Computed values

Zn3As2 (Pn-3m) by DFT-LDA => electronic density of states near the Fermi level (within about 0.2 eV) 0.223 states/eV per atom
V₂RuFe (#123) by DFT-LDA => electronic density of states near the Fermi level (within about 0.2 eV) 1.345 states/eV per atom, average electron speed at the Fermi level 2.186 10⁵ m/s, spin polarization around the Fermi energy 43.08 %, maximum atom-resolved spin moment 1.065 Bohr magnetons
BaN₂ (#15), -3.6% uniaxial strain along [100] by DFT (r2SCAN) => electronic density of states near the Fermi level (within about 0.2 eV) 0.488 states/eV per atom, strain energy 3.892 meV per atom, σ (uniaxial, tension positive) -1.813 GPa
La₂VCrO₆ (#123) by DFT (PBE) => electronic density of states near the Fermi level (within about 0.2 eV) 0.342 states/eV per atom, maximum atom-resolved spin moment 2.623 Bohr magnetons
RuIrO4 (Cmmm), -2.25% biaxial strain in the (100) plane by vdW-DF2 => electronic density of states near the Fermi level (within about 0.2 eV) 0.508 states/eV per atom, strain energy 21.75 meV per atom, mean in-plane stress σ_∥ (positive = tensile) -14.27 GPa
PtNi₅ (#47), -2% uniaxial strain along [001] by DFT (PBEsol) => electronic density of states near the Fermi level (within about 0.2 eV) 1.661 states/eV per atom, spin polarization around the Fermi energy -75.68 %, maximum atom-resolved spin moment 0.686 Bohr magnetons
Ta₄WN₅ (#187) by rev-vdW-DF2 => electronic density of states near the Fermi level (within about 0.2 eV) 0.243 states/eV per atom
cubic CoGe by DFT (r2SCAN) => electronic density of states near the Fermi level (within about 0.2 eV) 0.428 states/eV per atom, spin polarization around the Fermi energy -13.34 %, maximum atom-resolved spin moment 1.033 Bohr magnetons